1. methyl-terminated amorphous SiO$_2$ with residual OH (2.8 Si-CH$_3$ and 1.4 OH per nm²), a model of SiOCH, H2O adsorbed on a full inhibitor layer of butylphosphonic acid (bound by BuPO3H2 + OH* → PC4H10O3* + H2O; 0.7 per nm²), surface cell area 1.45 nm²: transition-state theory on optB88-vdW//r²SCAN+rVV10 (remark: r2SCAN+rVV10 missed its lab check on layers' densities and losses; one patch of a glass that a learned potential made; the slab may have a lower form) activation energy for molecular desorption from the Arrhenius equation at 250 °C 0.40 eV, log10(k$_{des}$/s⁻¹) for molecular desorption at 150 °C 11.0, log10(k$_{des}$/s⁻¹) for molecular desorption at 250 °C 12.0, log10(k$_{des}$/s⁻¹) for molecular desorption at 350 °C 12.6, log10(k$_{des}$/s⁻¹) for molecular desorption at 450 °C 13.0
2. clean Ru(0001) surface, MoCl5 adsorbed on a full inhibitor layer of butylphosphonic acid (bound by BuPO3H2 → PC4H10O3* + ½ H2; 5.7 per nm²), less one molecule per cell,, surface cell area 1.57 nm²: transition-state theory on r²SCAN+rVV10 (remark: not checked against measurements; each molecule is taken to wait as the bound ion; the adsorbed precursor is ionized, so this holds only at about one per cell; the reference layer relaxed to a lower form; with estimated vibrations) activation energy for molecular desorption from the Arrhenius equation at 400 °C 1.91 eV, log10 of the desorption prefactor of the molecularly adsorbed species in s⁻¹ at 400 °C 16.8, log10(k$_{des}$/s⁻¹) for molecular desorption at 250 °C -1.5, log10(k$_{des}$/s⁻¹) for molecular desorption at 400 °C 2.6, log10(k$_{des}$/s⁻¹) for molecular desorption at 550 °C 5.2